Relaxed structures from a DFT study of Ni(CH3CH(CH2)CH3)(tmeda)Cl adsorbed on Al-terminated Ni2Al3(10-11)

They can include metastable forms and reference structures, such as a clean host or a free molecule. Learned potentials proposed many of the starting structures, and made any amorphous part.

A slab (Al96C10ClH25N2Ni49), relaxed in rev-vdW-DF2 with the first 80 atoms held:
183
Lattice="14.4624 0 0 -5.5086 13.3723 0 0 0 30" pbc="T T F"
Al 3.022 0.398 6
Al 11.372 2.069 6
Al 5.26 3.741 6
Al -0.852 5.412 6
Al 7.498 7.084 6
Al 1.386 8.755 6
Al 9.737 10.427 6
Al 3.625 12.099 6
Al 5.679 1.039 6.107
Al 8.526 1.554 6.054
Al -0.432 2.711 6.107
Al 2.414 3.226 6.054
Al 7.918 4.382 6.107
Al 10.764 4.897 6.054
Al 1.806 6.054 6.107
Al 4.652 6.569 6.054
Al 10.156 7.725 6.107
Al -1.46 8.24 6.054
Al 4.044 9.397 6.107
Al 6.891 9.912 6.054
Al -2.068 11.068 6.107
Al 0.779 11.583 6.054
Al 6.283 12.74 6.107
Al -5.333 13.255 6.054
Ni 1.365 1.507 7.418
Ni 9.716 3.178 7.418
Ni 3.604 4.85 7.418
Ni -2.508 6.521 7.418
Ni 5.842 8.193 7.418
Ni -0.27 9.864 7.418
Ni 8.081 11.536 7.418
Ni 1.969 13.207 7.418
Ni 10.133 0.478 7.528
Ni 4.022 2.149 7.528
Ni 12.372 3.821 7.528
Ni 6.26 5.492 7.528
Ni 0.148 7.164 7.528
Ni 8.498 8.835 7.528
Ni 2.386 10.507 7.528
Ni -3.725 12.178 7.528
Al 5.819 0.945 8.839
Al -0.292 2.617 8.839
Al 8.058 4.288 8.839
Al 1.946 5.96 8.839
Al 10.296 7.631 8.839
Al 4.184 9.303 8.839
Al -1.928 10.974 8.839
Al 6.423 12.646 8.839
Al 2.973 0.43 8.892
Al 8.477 1.587 8.946
Al 11.324 2.102 8.892
Al 2.365 3.258 8.946
Al 5.212 3.773 8.892
Al 10.716 4.929 8.946
Al -0.9 5.445 8.892
Al 4.604 6.601 8.946
Al 7.45 7.116 8.892
Al -1.508 8.273 8.946
Al 1.338 8.788 8.892
Al 6.843 9.944 8.946
Al 9.689 10.459 8.892
Al 0.73 11.616 8.946
Al 3.577 12.131 8.892
Al -5.381 13.287 8.946
Ni 10.275 0.383 10.257
Ni 4.163 2.054 10.257
Ni 12.514 3.726 10.257
Ni 6.402 5.397 10.257
Ni 0.29 7.069 10.257
Ni 8.64 8.74 10.257
Ni 2.529 10.412 10.257
Ni -3.583 12.083 10.257
Ni 12.932 1.025 10.366
Ni 6.82 2.696 10.366
Ni 0.708 4.368 10.366
Ni 9.058 6.04 10.366
Ni 2.946 7.711 10.366
Ni -3.166 9.383 10.366
Ni 5.185 11.054 10.366
Ni -0.927 12.726 10.366
Al 2.489 3.165 11.639
Al 10.835 4.853 11.631
Al 4.73 6.515 11.64
Al -1.391 8.176 11.639
Al -5.253 13.208 11.636
Al 5.794 0.97 11.729
Al 8.611 1.511 11.652
Al -0.319 2.633 11.72
Al 1.91 5.982 11.721
Al 4.156 9.32 11.696
Al 6.983 9.855 11.665
Al -1.953 10.985 11.721
Al 0.859 11.531 11.651
Al 6.387 12.677 11.722
Al 2.94 0.449 11.791
Al 11.293 2.131 11.769
Al 5.162 3.793 11.756
Al 8.011 4.331 11.768
Al -0.943 5.466 11.755
Al 7.399 7.141 11.767
Al 10.211 7.674 11.811
Al 1.296 8.812 11.774
Al 9.662 10.498 11.772
Al 3.533 12.163 11.772
Ni 13.12 0.9 13.2
Ni 7.014 2.608 13.241
Ni 9.641 3.219 13.246
Ni 0.898 4.243 13.194
Ni 3.126 7.587 13.199
Ni 5.745 8.268 13.216
Ni -2.994 9.232 13.211
Ni 5.344 10.953 13.186
Ni 7.989 11.588 13.232
Ni -0.755 12.603 13.224
Ni 1.28 1.554 13.293
Ni 3.527 4.915 13.254
Ni 9.253 5.903 13.261
Ni -2.581 6.572 13.265
Ni -0.346 9.93 13.273
Ni 1.882 13.268 13.282
Al 8.772 1.396 14.447
Al 2.716 3.041 14.411
Al 5.309 3.787 14.444
Al 11.086 4.673 14.37
Al -0.8 5.42 14.441
Al 4.986 6.405 14.411
Al -1.188 8.07 14.405
Al 3.97 9.445 14.441
Al 9.656 10.248 14.447
Al 1.057 11.402 14.436
Al -5.039 13 14.402
Al 3.038 0.376 14.512
Al 5.606 1.113 14.481
Al 11.377 2.019 14.477
Al -0.516 2.765 14.471
Al 1.777 6.081 14.49
Al 7.581 7.178 14.452
Al 1.402 8.732 14.485
Al 7.028 9.807 14.508
Al -2.205 11.092 14.462
Al 3.656 12.115 14.488
Al 6.265 12.757 14.505
Al 7.988 4.393 14.674
Al 10.27 7.593 14.831
Ni 8.485 8.793 16.026
H 11.067 5.026 16.732
H -2.789 8.389 16.687
C 10.688 7.892 16.849
H 5.456 9.125 16.845
Cl 8.199 4.175 16.872
H -1.846 5.84 17.125
H 8.979 11.125 17.106
H 5.967 7.485 17.338
H 10.117 8.743 17.305
C 11.616 5.585 17.514
H 6.588 10.951 17.504
C 5.954 8.543 17.635
H -3.298 11.091 17.623
N 7.344 9.02 17.824
C 10.841 6.823 17.947
C 8.59 11.229 18.136
H 9.835 6.474 18.228
C 7.277 10.46 18.212
H 8.344 12.313 18.268
H 11.745 4.88 18.351
H 7.908 7.156 18.637
H 5.378 8.652 18.574
C -3.54 11.391 18.655
H -3.546 12.504 18.694
H -1.905 7.708 18.948
C 7.906 8.212 18.934
N 9.645 10.811 19.052
C -2.946 7.432 19.186
H 8.92 8.552 19.16
H 6.813 10.536 19.216
H -2.743 11.026 19.32
H 11.002 8.347 19.518
H 7.275 8.325 19.838
H 11.54 6.719 20.026
C 9.338 11.134 20.439
H 9.215 12.229 20.598
H 8.413 10.636 20.761
H -4.308 10.783 21.086

A slab (Al96C10ClH25N2Ni49), relaxed in rev-vdW-DF2 with the first 80 atoms held:
183
Lattice="14.4624 0 0 -5.5086 13.3723 0 0 0 30" pbc="T T F"
Al 3.022 0.398 6
Al 11.372 2.069 6
Al 5.26 3.741 6
Al -0.852 5.412 6
Al 7.498 7.084 6
Al 1.386 8.755 6
Al 9.737 10.427 6
Al 3.625 12.099 6
Al 5.679 1.039 6.107
Al 8.526 1.554 6.054
Al -0.432 2.711 6.107
Al 2.414 3.226 6.054
Al 7.918 4.382 6.107
Al 10.764 4.897 6.054
Al 1.806 6.054 6.107
Al 4.652 6.569 6.054
Al 10.156 7.725 6.107
Al -1.46 8.24 6.054
Al 4.044 9.397 6.107
Al 6.891 9.912 6.054
Al -2.068 11.068 6.107
Al 0.779 11.583 6.054
Al 6.283 12.74 6.107
Al -5.333 13.255 6.054
Ni 1.365 1.507 7.418
Ni 9.716 3.178 7.418
Ni 3.604 4.85 7.418
Ni -2.508 6.521 7.418
Ni 5.842 8.193 7.418
Ni -0.27 9.864 7.418
Ni 8.081 11.536 7.418
Ni 1.969 13.207 7.418
Ni 10.133 0.478 7.528
Ni 4.022 2.149 7.528
Ni 12.372 3.821 7.528
Ni 6.26 5.492 7.528
Ni 0.148 7.164 7.528
Ni 8.498 8.835 7.528
Ni 2.386 10.507 7.528
Ni -3.725 12.178 7.528
Al 5.819 0.945 8.839
Al -0.292 2.617 8.839
Al 8.058 4.288 8.839
Al 1.946 5.96 8.839
Al 10.296 7.631 8.839
Al 4.184 9.303 8.839
Al -1.928 10.974 8.839
Al 6.423 12.646 8.839
Al 2.973 0.43 8.892
Al 8.477 1.587 8.946
Al 11.324 2.102 8.892
Al 2.365 3.258 8.946
Al 5.212 3.773 8.892
Al 10.716 4.929 8.946
Al -0.9 5.445 8.892
Al 4.604 6.601 8.946
Al 7.45 7.116 8.892
Al -1.508 8.273 8.946
Al 1.338 8.788 8.892
Al 6.843 9.944 8.946
Al 9.689 10.459 8.892
Al 0.73 11.616 8.946
Al 3.577 12.131 8.892
Al -5.381 13.287 8.946
Ni 10.275 0.383 10.257
Ni 4.163 2.054 10.257
Ni 12.514 3.726 10.257
Ni 6.402 5.397 10.257
Ni 0.29 7.069 10.257
Ni 8.64 8.74 10.257
Ni 2.529 10.412 10.257
Ni -3.583 12.083 10.257
Ni 12.932 1.025 10.366
Ni 6.82 2.696 10.366
Ni 0.708 4.368 10.366
Ni 9.058 6.04 10.366
Ni 2.946 7.711 10.366
Ni -3.166 9.383 10.366
Ni 5.185 11.054 10.366
Ni -0.927 12.726 10.366
Al 8.6 1.505 11.639
Al 2.485 3.165 11.64
Al -1.387 8.185 11.643
Al -5.248 13.212 11.64
Al 5.796 0.972 11.732
Al -0.338 2.647 11.741
Al 10.86 4.83 11.668
Al 1.925 5.971 11.703
Al 4.732 6.515 11.652
Al 4.148 9.327 11.729
Al 6.969 9.857 11.653
Al -1.961 10.987 11.73
Al 0.863 11.526 11.658
Al 6.403 12.659 11.7
Al 2.943 0.451 11.78
Al 11.283 2.111 11.759
Al 5.157 3.79 11.768
Al 7.996 4.325 11.77
Al -0.929 5.475 11.764
Al 7.406 7.146 11.764
Al 10.251 7.675 11.751
Al 1.296 8.808 11.777
Al 9.646 10.504 11.759
Al 3.541 12.162 11.776
Ni 9.232 5.947 13.121
Ni 13.118 0.906 13.195
Ni 9.649 3.21 13.218
Ni 0.885 4.239 13.207
Ni -2.58 6.566 13.233
Ni 3.115 7.592 13.207
Ni 5.36 10.939 13.211
Ni -0.759 12.611 13.203
Ni 1.301 1.55 13.279
Ni 7.026 2.584 13.271
Ni 3.502 4.917 13.265
Ni 5.762 8.246 13.258
Ni -2.991 9.238 13.258
Ni -0.357 9.916 13.288
Ni 7.976 11.607 13.258
Ni 1.882 13.262 13.287
Al 8.895 1.324 14.392
Al 2.72 3.041 14.416
Al 1.667 6.125 14.443
Al 4.899 6.411 14.449
Al -1.133 7.993 14.406
Al 7.146 9.734 14.449
Al 9.706 10.38 14.447
Al 6.163 12.837 14.44
Al -5.064 13.054 14.421
Al 3.042 0.375 14.498
Al 5.602 1.106 14.491
Al 11.452 2.16 14.453
Al -0.419 2.697 14.534
Al 5.31 3.798 14.463
Al 10.874 4.803 14.518
Al -0.921 5.303 14.464
Al 7.518 7.063 14.454
Al 1.435 8.792 14.489
Al 4.03 9.402 14.509
Al -2.154 11.104 14.491
Al 0.99 11.437 14.466
Al 3.604 12.027 14.487
Al 7.981 4.296 14.669
Al 10.223 7.715 14.656
Ni 9.118 5.866 15.797
H 8.059 3.365 16.643
C 8.699 4.241 16.947
Cl 10.458 7.413 16.943
H 9.684 3.766 17.104
H 11.862 3.522 17.496
H 6.965 6.408 17.561
H 6.056 4.884 17.684
H 11.857 5.205 18.075
H -1.096 4.224 18.152
C 6.835 5.498 18.172
C 12.254 4.199 18.27
C 8.145 4.722 18.302
H 8.909 5.384 18.75
H 7.252 2.799 18.822
H 11.725 1.721 18.977
C 7.973 3.521 19.243
H 6.455 5.802 19.16
H 8.936 3.008 19.395
N 11.844 3.727 19.58
H 13.3 2.155 19.714
H 10.702 8.111 19.732
C 12.199 2.329 19.762
H -2.082 6.529 19.782
H 7.597 3.836 20.229
H 9.105 7.77 20.441
H -0.958 4.544 20.639
C 11.943 6.006 20.648
N 10.501 6.21 20.602
C 10.189 7.63 20.576
H 11.84 1.974 20.74
C 12.386 4.544 20.659
H 10.493 8.151 21.514
H 12.098 4.074 21.612
H 9.923 4.457 21.614
H 8.728 5.77 21.619
H -2.073 6.48 21.558
C 9.802 5.545 21.688
H 10.156 5.878 22.693

A slab (Al96C10ClH25N2Ni49), relaxed in rev-vdW-DF2 with the first 80 atoms held:
183
Lattice="14.4624 0 0 -5.5086 13.3723 0 0 0 30" pbc="T T F"
Al 3.022 0.398 6
Al 11.372 2.069 6
Al 5.26 3.741 6
Al -0.852 5.412 6
Al 7.498 7.084 6
Al 1.386 8.755 6
Al 9.737 10.427 6
Al 3.625 12.099 6
Al 5.679 1.039 6.107
Al 8.526 1.554 6.054
Al -0.432 2.711 6.107
Al 2.414 3.226 6.054
Al 7.918 4.382 6.107
Al 10.764 4.897 6.054
Al 1.806 6.054 6.107
Al 4.652 6.569 6.054
Al 10.156 7.725 6.107
Al -1.46 8.24 6.054
Al 4.044 9.397 6.107
Al 6.891 9.912 6.054
Al -2.068 11.068 6.107
Al 0.779 11.583 6.054
Al 6.283 12.74 6.107
Al -5.333 13.255 6.054
Ni 1.365 1.507 7.418
Ni 9.716 3.178 7.418
Ni 3.604 4.85 7.418
Ni -2.508 6.521 7.418
Ni 5.842 8.193 7.418
Ni -0.27 9.864 7.418
Ni 8.081 11.536 7.418
Ni 1.969 13.207 7.418
Ni 10.133 0.478 7.528
Ni 4.022 2.149 7.528
Ni 12.372 3.821 7.528
Ni 6.26 5.492 7.528
Ni 0.148 7.164 7.528
Ni 8.498 8.835 7.528
Ni 2.386 10.507 7.528
Ni -3.725 12.178 7.528
Al 5.819 0.945 8.839
Al -0.292 2.617 8.839
Al 8.058 4.288 8.839
Al 1.946 5.96 8.839
Al 10.296 7.631 8.839
Al 4.184 9.303 8.839
Al -1.928 10.974 8.839
Al 6.423 12.646 8.839
Al 2.973 0.43 8.892
Al 8.477 1.587 8.946
Al 11.324 2.102 8.892
Al 2.365 3.258 8.946
Al 5.212 3.773 8.892
Al 10.716 4.929 8.946
Al -0.9 5.445 8.892
Al 4.604 6.601 8.946
Al 7.45 7.116 8.892
Al -1.508 8.273 8.946
Al 1.338 8.788 8.892
Al 6.843 9.944 8.946
Al 9.689 10.459 8.892
Al 0.73 11.616 8.946
Al 3.577 12.131 8.892
Al -5.381 13.287 8.946
Ni 10.275 0.383 10.257
Ni 4.163 2.054 10.257
Ni 12.514 3.726 10.257
Ni 6.402 5.397 10.257
Ni 0.29 7.069 10.257
Ni 8.64 8.74 10.257
Ni 2.529 10.412 10.257
Ni -3.583 12.083 10.257
Ni 12.932 1.025 10.366
Ni 6.82 2.696 10.366
Ni 0.708 4.368 10.366
Ni 9.058 6.04 10.366
Ni 2.946 7.711 10.366
Ni -3.166 9.383 10.366
Ni 5.185 11.054 10.366
Ni -0.927 12.726 10.366
Al 10.834 4.848 11.621
Al 6.974 9.875 11.642
Al 0.857 11.535 11.625
Al -5.271 13.2 11.636
Al 5.774 0.967 11.723
Al 8.629 1.489 11.682
Al -0.308 2.613 11.71
Al 2.508 3.155 11.707
Al 8.041 4.305 11.693
Al 1.925 5.975 11.718
Al 4.728 6.517 11.652
Al 10.268 7.65 11.722
Al -1.372 8.183 11.65
Al 4.177 9.323 11.72
Al -1.945 10.988 11.71
Al 2.915 0.447 11.756
Al 11.298 2.141 11.795
Al 5.163 3.819 11.755
Al -0.943 5.465 11.778
Al 7.415 7.145 11.784
Al 1.307 8.814 11.791
Al 9.659 10.484 11.759
Al 3.538 12.14 11.788
Al 6.349 12.7 11.81
Ni 6.949 2.598 13.139
Ni 9.603 3.227 13.243
Ni 0.848 4.258 13.185
Ni 9.239 5.911 13.207
Ni 3.131 7.611 13.22
Ni -2.979 9.265 13.195
Ni -0.734 12.604 13.184
Ni 1.91 13.284 13.24
Ni 13.098 0.856 13.272
Ni 1.297 1.612 13.296
Ni 3.475 4.87 13.312
Ni -2.594 6.57 13.276
Ni 5.745 8.227 13.285
Ni -0.348 9.934 13.291
Ni 5.409 10.974 13.266
Ni 8.034 11.582 13.25
Al 11.103 4.608 14.336
Al 3.121 0.53 14.426
Al -0.615 2.765 14.432
Al 5.157 3.603 14.441
Al 7.776 4.428 14.425
Al 4.933 6.323 14.414
Al -1.21 8.079 14.44
Al 3.947 9.54 14.443
Al 7.181 9.702 14.392
Al -2.168 11.185 14.446
Al 1.172 11.393 14.356
Al -4.957 13.062 14.363
Al 5.695 1.021 14.514
Al 11.227 1.838 14.493
Al -0.83 5.425 14.496
Al 1.735 6.111 14.469
Al 7.518 7.06 14.502
Al 10.097 7.755 14.478
Al 1.4 8.744 14.514
Al 9.765 10.397 14.453
Al 3.809 12.331 14.481
Al 8.564 1.544 14.589
Al 2.427 3.19 14.744
Al 6.547 12.606 14.898
Ni 9.968 0.585 16.205
H -4.936 13.031 16.679
H 10.494 3.934 16.77
Cl 2.026 3.395 16.912
C 6.643 12.264 16.915
H 1.45 12.684 16.884
H 6.179 11.262 17.001
H 8.791 3.544 17.136
H 8.915 10.599 17.086
H 3.033 10.972 17.122
H 13.975 0.981 17.243
H 5.86 12.942 17.332
H 12.257 2.5 17.44
C 14.41 0.013 17.527
H 7.194 0.937 17.542
C 9.815 3.531 17.536
C 1.851 13.243 17.742
N 10.218 2.153 17.866
C 7.853 12.331 17.884
N 3.287 12.934 17.879
C 8.515 10.96 18.049
C 3.413 11.469 18.026
H 4.465 11.197 18.165
C 11.633 2.193 18.291
H 0.657 0.185 18.352
H 9.87 4.182 18.43
H 7.797 10.207 18.409
H 11.963 1.205 18.631
H 1.294 12.946 18.654
H 8.35 2.078 18.819
H 9.356 11.005 18.759
H 2.829 11.118 18.9
H 7.46 12.604 18.887
C 9.367 1.696 18.988
C 9.34 0.19 19.102
H 11.77 2.919 19.117
H 4.847 13.165 19.258
H 9.72 2.14 19.94
H 3.226 13.268 19.984

A slab (Al96C10ClH25N2Ni49, net moment 0.9 μB), relaxed in rev-vdW-DF2 with the first 80 atoms held:
183
Lattice="14.4624 0 0 -5.5086 13.3723 0 0 0 30" pbc="T T F"
Al 3.022 0.398 6
Al 11.372 2.069 6
Al 5.26 3.741 6
Al -0.852 5.412 6
Al 7.498 7.084 6
Al 1.386 8.755 6
Al 9.737 10.427 6
Al 3.625 12.099 6
Al 5.679 1.039 6.107
Al 8.526 1.554 6.054
Al -0.432 2.711 6.107
Al 2.414 3.226 6.054
Al 7.918 4.382 6.107
Al 10.764 4.897 6.054
Al 1.806 6.054 6.107
Al 4.652 6.569 6.054
Al 10.156 7.725 6.107
Al -1.46 8.24 6.054
Al 4.044 9.397 6.107
Al 6.891 9.912 6.054
Al -2.068 11.068 6.107
Al 0.779 11.583 6.054
Al 6.283 12.74 6.107
Al -5.333 13.255 6.054
Ni 1.365 1.507 7.418
Ni 9.716 3.178 7.418
Ni 3.604 4.85 7.418
Ni -2.508 6.521 7.418
Ni 5.842 8.193 7.418
Ni -0.27 9.864 7.418
Ni 8.081 11.536 7.418
Ni 1.969 13.207 7.418
Ni 10.133 0.478 7.528
Ni 4.022 2.149 7.528
Ni 12.372 3.821 7.528
Ni 6.26 5.492 7.528
Ni 0.148 7.164 7.528
Ni 8.498 8.835 7.528
Ni 2.386 10.507 7.528
Ni -3.725 12.178 7.528
Al 5.819 0.945 8.839
Al -0.292 2.617 8.839
Al 8.058 4.288 8.839
Al 1.946 5.96 8.839
Al 10.296 7.631 8.839
Al 4.184 9.303 8.839
Al -1.928 10.974 8.839
Al 6.423 12.646 8.839
Al 2.973 0.43 8.892
Al 8.477 1.587 8.946
Al 11.324 2.102 8.892
Al 2.365 3.258 8.946
Al 5.212 3.773 8.892
Al 10.716 4.929 8.946
Al -0.9 5.445 8.892
Al 4.604 6.601 8.946
Al 7.45 7.116 8.892
Al -1.508 8.273 8.946
Al 1.338 8.788 8.892
Al 6.843 9.944 8.946
Al 9.689 10.459 8.892
Al 0.73 11.616 8.946
Al 3.577 12.131 8.892
Al -5.381 13.287 8.946
Ni 10.275 0.383 10.257
Ni 4.163 2.054 10.257
Ni 12.514 3.726 10.257
Ni 6.402 5.397 10.257
Ni 0.29 7.069 10.257
Ni 8.64 8.74 10.257
Ni 2.529 10.412 10.257
Ni -3.583 12.083 10.257
Ni 12.932 1.025 10.366
Ni 6.82 2.696 10.366
Ni 0.708 4.368 10.366
Ni 9.058 6.04 10.366
Ni 2.946 7.711 10.366
Ni -3.166 9.383 10.366
Ni 5.185 11.054 10.366
Ni -0.927 12.726 10.366
Al 2.487 3.17 11.649
Al 10.844 4.847 11.645
Al 4.737 6.516 11.647
Al -1.377 8.184 11.643
Al 6.978 9.873 11.65
Al 0.855 11.519 11.642
Al 2.922 0.473 11.731
Al 5.79 0.968 11.709
Al 8.608 1.506 11.65
Al -0.322 2.621 11.728
Al 8.023 4.313 11.722
Al 1.919 5.979 11.721
Al 10.274 7.648 11.713
Al 4.155 9.328 11.729
Al -1.972 11.001 11.734
Al 3.521 12.162 11.736
Al 6.392 12.672 11.746
Al -5.242 13.184 11.72
Al 11.288 2.138 11.76
Al 5.173 3.795 11.783
Al -0.939 5.465 11.784
Al 7.418 7.146 11.781
Al 1.307 8.807 11.778
Al 9.644 10.48 11.768
Ni 6.994 2.574 13.218
Ni 0.878 4.257 13.195
Ni 9.233 5.93 13.203
Ni 3.131 7.594 13.203
Ni -2.98 9.265 13.187
Ni 5.364 10.947 13.202
Ni -0.753 12.605 13.17
Ni 1.865 13.269 13.249
Ni 13.089 0.885 13.253
Ni 1.254 1.529 13.301
Ni 9.62 3.241 13.252
Ni 3.514 4.896 13.287
Ni -2.597 6.581 13.283
Ni 5.775 8.254 13.285
Ni -0.339 9.912 13.273
Ni 8.028 11.633 13.31
Al 2.979 0.3 14.383
Al 8.796 1.361 14.436
Al 11.362 2.038 14.436
Al 2.672 3.007 14.416
Al 11.02 4.712 14.429
Al 4.922 6.389 14.429
Al -1.189 8.063 14.431
Al 7.208 9.748 14.418
Al 1.014 11.432 14.443
Al 3.61 12.082 14.41
Al 5.57 1.079 14.467
Al -0.511 2.767 14.476
Al 5.27 3.72 14.501
Al 7.858 4.424 14.487
Al -0.84 5.402 14.503
Al 1.736 6.104 14.483
Al 7.519 7.074 14.501
Al 10.071 7.82 14.463
Al 1.43 8.763 14.49
Al 4.012 9.436 14.499
Al 9.818 10.524 14.453
Al -2.066 11.07 14.524
Al 6.255 12.703 14.606
Al -5.229 13.217 14.799
H 2.371 0.734 16.636
Cl 6.133 12.215 16.843
C 0.299 0.144 16.859
H 14.021 1.01 16.931
H 10.789 1.924 17.198
H 8.845 12.554 17.28
C 1.666 0.5 17.47
H -3.191 11.796 17.562
H 12.694 3.278 17.682
H 1.256 2.623 17.763
C -3.231 12.685 18.212
Ni 13.141 0.228 18.322
C 1.642 1.761 18.334
C 10.629 1.765 18.274
H 10.137 0.792 18.392
H -2.205 12.911 18.542
H 2.653 2.015 18.693
H 9.973 2.569 18.662
C 12.551 3.11 18.76
N 11.936 1.783 18.968
H -3.832 12.431 19.1
H 0.98 1.613 19.206
H 11.902 3.914 19.16
H -0.934 3.148 19.257
H 6.085 11.108 19.326
H 7.803 10.714 19.569
C 6.939 11.236 20.001
N 7.258 12.673 20.135
H 5.194 13.027 20.129
C 11.748 1.524 20.415
C 11.589 0.033 20.659
H 9.253 12.248 20.665
H 10.868 2.074 20.803
H 12.632 1.907 20.944
H 6.704 10.792 20.988
H 14.21 0.492 21.147
C 8.402 12.813 21.059
H 5.936 13.202 21.739
H 8.143 12.42 22.063

A slab (Al96C10ClH25N2Ni49), relaxed in rev-vdW-DF2 with the first 80 atoms held:
183
Lattice="14.4624 0 0 -5.5086 13.3723 0 0 0 30" pbc="T T F"
Al 3.022 0.398 6
Al 11.372 2.069 6
Al 5.26 3.741 6
Al -0.852 5.412 6
Al 7.498 7.084 6
Al 1.386 8.755 6
Al 9.737 10.427 6
Al 3.625 12.099 6
Al 5.679 1.039 6.107
Al 8.526 1.554 6.054
Al -0.432 2.711 6.107
Al 2.414 3.226 6.054
Al 7.918 4.382 6.107
Al 10.764 4.897 6.054
Al 1.806 6.054 6.107
Al 4.652 6.569 6.054
Al 10.156 7.725 6.107
Al -1.46 8.24 6.054
Al 4.044 9.397 6.107
Al 6.891 9.912 6.054
Al -2.068 11.068 6.107
Al 0.779 11.583 6.054
Al 6.283 12.74 6.107
Al -5.333 13.255 6.054
Ni 1.365 1.507 7.418
Ni 9.716 3.178 7.418
Ni 3.604 4.85 7.418
Ni -2.508 6.521 7.418
Ni 5.842 8.193 7.418
Ni -0.27 9.864 7.418
Ni 8.081 11.536 7.418
Ni 1.969 13.207 7.418
Ni 10.133 0.478 7.528
Ni 4.022 2.149 7.528
Ni 12.372 3.821 7.528
Ni 6.26 5.492 7.528
Ni 0.148 7.164 7.528
Ni 8.498 8.835 7.528
Ni 2.386 10.507 7.528
Ni -3.725 12.178 7.528
Al 5.819 0.945 8.839
Al -0.292 2.617 8.839
Al 8.058 4.288 8.839
Al 1.946 5.96 8.839
Al 10.296 7.631 8.839
Al 4.184 9.303 8.839
Al -1.928 10.974 8.839
Al 6.423 12.646 8.839
Al 2.973 0.43 8.892
Al 8.477 1.587 8.946
Al 11.324 2.102 8.892
Al 2.365 3.258 8.946
Al 5.212 3.773 8.892
Al 10.716 4.929 8.946
Al -0.9 5.445 8.892
Al 4.604 6.601 8.946
Al 7.45 7.116 8.892
Al -1.508 8.273 8.946
Al 1.338 8.788 8.892
Al 6.843 9.944 8.946
Al 9.689 10.459 8.892
Al 0.73 11.616 8.946
Al 3.577 12.131 8.892
Al -5.381 13.287 8.946
Ni 10.275 0.383 10.257
Ni 4.163 2.054 10.257
Ni 12.514 3.726 10.257
Ni 6.402 5.397 10.257
Ni 0.29 7.069 10.257
Ni 8.64 8.74 10.257
Ni 2.529 10.412 10.257
Ni -3.583 12.083 10.257
Ni 12.932 1.025 10.366
Ni 6.82 2.696 10.366
Ni 0.708 4.368 10.366
Ni 9.058 6.04 10.366
Ni 2.946 7.711 10.366
Ni -3.166 9.383 10.366
Ni 5.185 11.054 10.366
Ni -0.927 12.726 10.366
Al 8.611 1.492 11.636
Al 4.726 6.513 11.628
Al -1.374 8.185 11.645
Al 6.971 9.853 11.645
Al 0.862 11.534 11.65
Al -5.239 13.218 11.637
Al 5.778 0.97 11.741
Al -0.314 2.633 11.724
Al 2.506 3.15 11.685
Al 8.034 4.307 11.715
Al 10.843 4.84 11.65
Al 1.914 5.978 11.71
Al 10.265 7.648 11.718
Al 4.162 9.32 11.713
Al -1.94 10.989 11.71
Al 6.395 12.66 11.711
Al 11.286 2.126 11.774
Al 5.181 3.8 11.8
Al -0.945 5.473 11.754
Al 7.412 7.137 11.783
Al 1.305 8.814 11.775
Al 9.651 10.489 11.77
Al 3.545 12.148 11.766
Al 2.955 0.439 11.872
Ni 13.087 0.905 13.169
Ni 7.002 2.568 13.165
Ni 0.877 4.253 13.21
Ni 3.502 4.913 13.228
Ni 9.222 5.918 13.213
Ni 3.122 7.602 13.184
Ni -2.987 9.262 13.194
Ni 5.366 10.931 13.208
Ni 1.909 13.249 13.23
Ni 1.298 1.568 13.291
Ni 9.64 3.239 13.271
Ni -2.6 6.577 13.277
Ni 5.759 8.243 13.282
Ni -0.346 9.905 13.263
Ni 7.993 11.59 13.267
Ni -0.744 12.628 13.251
Al 8.777 1.39 14.421
Al 11.01 4.729 14.443
Al -0.845 5.391 14.442
Al 4.914 6.35 14.382
Al -1.203 8.065 14.435
Al 7.177 9.722 14.425
Al -2.119 11.123 14.442
Al 1.039 11.407 14.43
Al -5.075 13.1 14.391
Al 11.4 2.07 14.485
Al -0.462 2.709 14.495
Al 5.22 3.66 14.525
Al 7.815 4.393 14.473
Al 1.765 6.087 14.476
Al 7.502 7.051 14.503
Al 10.071 7.787 14.474
Al 1.398 8.728 14.489
Al 3.969 9.442 14.467
Al 9.774 10.449 14.472
Al 3.645 12.097 14.477
Al 6.224 12.786 14.475
Al 5.767 1.017 14.579
Al 2.603 3.121 14.555
Al 3.042 0.419 14.774
Ni 4.163 2.091 16.013
Cl 6.23 1.042 16.823
H 1.773 0.606 16.892
C 2.877 0.574 16.93
H 4.698 5.476 17.005
H -3.75 11.413 17.083
H 2.93 5.484 17.244
H -1.346 12.21 17.237
H -1.011 4.363 17.269
H 3.104 1.528 17.487
H -0.326 2.126 17.712
C 3.897 5.322 17.745
H 0.029 5.74 17.724
C -2.153 12.745 17.781
H 6.071 3.83 17.907
C -0.333 4.751 18.045
C -3.298 11.756 18.027
N 0.789 3.836 18.221
N 3.993 3.959 18.253
C 0.285 2.506 18.546
H 4.025 6.085 18.546
H -2.948 10.868 18.576
H -4.094 12.235 18.625
H 1.113 1.806 18.706
C 5.357 3.72 18.735
H 4.765 0.51 19.011
H -0.923 4.878 18.982
H 5.444 2.701 19.132
H 1.77 5.428 19.133
C -1.572 13.173 19.134
C 1.67 4.341 19.273
C 3.059 3.718 19.374
H -0.349 2.519 19.463
H 2.996 2.63 19.535
H 5.627 4.436 19.543
H -1.192 12.302 19.69
H 3.155 0.275 19.752
H 3.502 4.142 20.304
H 1.19 4.208 20.273
